Simulation summary

crystal; system; theory; remark; result
S substituting for Si at the coincidence interface of Si-terminated NiSi2(111) with Si-terminated 3C-SiC(111); one solute atom per 1.13 nm², matched at 9:13 surface cells, rotated by 13.9°, SiC strained by 2.9% and 2.9%; RPBE; "not checked against measurements; an idealized interface, with no sites tried inside the SiC"; E_seg at the most stable segregation site, relative to a substitutional site in bulk NiSi2 (negative if bound) -1.04 eV
InGaZnO4 (amorphous); one He atom, at one cell's lowest site, centred 2.49 Å from the nearest atom of the undisturbed glass, closest contact He to O 2.55 Å; r²SCAN+rVV10; "not checked against measurements; a learned potential made the glass"; "solution energy E_sol (gas-phase reference, negative = bound) 0.07 eV; zero-point energy correction to the solution energy 0.04 eV"